{"formula": "trigonal Mo4S3Se4Te", "sg": "P3m1, trigonal", "xc": "r2SCAN meta-GGA", "remark": "doubtful: it includes the strain energy of another functional's geometry", "E_f [eV/atom]": -0.75}